Computed values

Crystal & Space group & Functional & E$_{form}$ [eV/atom] \\
\hline
tetragonal ClFK & I4/mmm, #139 & r2SCAN & -2.02 \\